DFT results

hexagonal CuLuSn in P63/mmc, no. 194
functional: r²SCAN
formation energy per atom: -0.53 eV per atom

cubic BNdRh3 in Pm-3m, no. 221
functional: r²SCAN
formation energy per atom: -0.75 eV per atom

monoclinic CaFe3O6 in C2/m, no. 12
functional: r²SCAN
formation energy per atom: -1.87 eV per atom

NbOS in P4/nmm
functional: r2SCAN+rVV10
formation energy per atom: -1.78 eV per atom

triclinic Cl7FeTe in P1, no. 1
functional: r2SCAN+rVV10
formation energy per atom: -0.96 eV per atom

monoclinic Br4CuNa2 in C2/m, no. 12
functional: r²SCAN
formation energy per atom: -1.19 eV per atom

tetragonal CrO6OsSr2 in I4/m, no. 87
functional: PBE
formation energy per atom: -2.11 eV per atom

monoclinic Br3CdCu in Cc, no. 9
functional: r2SCAN+rVV10
formation energy per atom: -0.70 eV per atom

trigonal Br6MgZr2 in P-3m1, no. 164
functional: r2SCAN+rVV10
formation energy per atom: -1.56 eV per atom

cubic F6MnRb2V in Fm-3m, no. 225
functional: r2SCAN+U
formation energy per atom: -3.06 eV per atom

Ag2Al4Te7 in C2
functional: r²SCAN
formation energy per atom: -0.48 eV per atom

BaMgPt in P4/nmm
functional: PBE
formation energy per atom: -0.70 eV per atom